When rock-salt GaN co-doped with 8.33 at.% Ca and 8.33 at.% Ti (cation basis) (zero external stress, random alloy modelled by one Ga$_{40}$Ca$_{4}$Ti$_{4}$N$_{48}$ SQS) is calculated with r2SCAN+rVV10, the effective coordination number of Ga is 5.8, the mean bond length of Ga is 2.112 Å, the effective coordination number of Ti is 5.6, the mean bond length of Ti is 2.074 Å, the effective coordination number of Ca is 6.0 and the mean bond length of Ca is 2.306 Å.

We ran r2SCAN+rVV10 on rock-salt GaN co-doped with 8.33 at.% Mg and 8.33 at.% Hf (cation basis) (zero external stress, random alloy modelled by one Ga$_{40}$Mg$_{4}$Hf$_{4}$N$_{48}$ SQS) and found that its effective coordination number of Ga is 5.9, its mean bond length of Ga is 2.114 Å, its effective coordination number of Hf is 5.9, its mean bond length of Hf is 2.166 Å, its effective coordination number of Mg is 5.9 and its mean bond length of Mg is 2.188 Å.

When (Mg, Ti) co-doped layered hexagonal GaN with 4.17% Mg and 4.17% Ti on the cation sites, layers held flat (zero external stress, random alloy modelled by one Ga$_{44}$Mg$_{2}$Ti$_{2}$N$_{48}$ SQS) is calculated with r2SCAN+rVV10, the effective coordination number of Ga is 3.6, the mean bond length of Ga is 1.945 Å, the effective coordination number of Mg is 4.1, the mean bond length of Mg is 2.066 Å, the effective coordination number of Ti is 4.1 and the mean bond length of Ti is 1.963 Å.

We ran r2SCAN+rVV10 on tetragonal (P42/nmc) ZrO2 with Ga on 12.5% of the cation sites and compensating vacancies on 3.12% of the O sites (clamped to the polar phase's (111) plane at -2% biaxial strain, in its own lowest orientation, one quasi-random Zr28Ga4O62 cell) (remark: the tetragonal cell is distorted, and is tetragonal only on average) and found that its effective coordination number of Ga is 4.2, its mean bond length of Ga is 1.885 Å, its effective coordination number of Zr is 6.7, its mean bond length of Zr is 2.142 Å, its effective coordination number of O is 3.2 and its mean bond length of O is 2.105 Å.